Computed values

According to optB86b-vdW, Fe2CoNi in F222 has a theoretical band gap Eg of 0.00 eV.
At the DFT-PBEsol level, Ti6InBi in P-6m2 shows a theoretical band gap Eg of 0.00 eV.
According to HISS, MgLa2Al7 in P-4m2 has a theoretical band gap Eg of 0.00 eV.
According to N12-SX, Ni2In in Fd-3m has a theoretical band gap Eg of 0.00 eV.
According to HISS, Ga3B2NP4 in R3m has a theoretical band gap Eg of 0.85 eV.
At the DFT-HSE06 level, Al2BP2As in P3m1 (-0.5% biaxial strain in the (0001) plane) shows a theoretical band gap Eg of 1.70 eV.
At the HISS level, WCo5 in P-62m (on the lattice of CuCo5) (remark: doubtful: the cell isn't fully relaxed) shows a theoretical band gap Eg of 0.00 eV.
At the B3LYP level, chalcopyrite AgInS2 in I-42d (+1.5% shear strain between [100] and [001]) shows a theoretical band gap Eg of 1.70 eV. Experimentally, unstrained AgInS2 (chalcopyrite, I-42d) has a band gap of 1.87 eV (300 K).
At the DFT-HSE06 level, Co2PtPdSi2 in P4mm (+0.75% uniaxial strain along [110]) shows a theoretical band gap Eg of 0.00 eV.
According to DFT-PBEsol, B2 MnPd in Pm-3m (-2.4% biaxial strain in the (001) plane) (remark: not the ground state) has a theoretical band gap Eg of 0.00 eV. Experimentally, unstrained MnPd (P4/mmm) has a band gap of 0 eV (metallic, no gap).
At the r²SCAN-L level, TiVC in I4_1md shows a theoretical band gap Eg of 0.00 eV.
According to DFT-PBEsol, CoPt2Al4 in R-3m (+1.2% biaxial strain in the (0001) plane) has a theoretical band gap Eg of 0.00 eV.
According to DFT-HSE06, Mg2Zn2HfSnO8 in C2/m has a theoretical band gap Eg of 4.36 eV.
According to DFT-HSE06, ordered K0.5Rb0.5TlO in Cm has a theoretical band gap Eg of 1.90 eV.
At the GW (G₀W₀@r²SCAN) level, Ga4C3 in R-3m (+0.8% biaxial strain in the (0001) plane) shows a theoretical band gap Eg of 1.04 eV.
At the DFT-HSE06 level, TlHSe in I4mm shows a theoretical band gap Eg of 2.05 eV.